Simulation summary

1. Cu2MgZrO4 (#12): r2SCAN mean atomic volume 12.6 Å^3/atom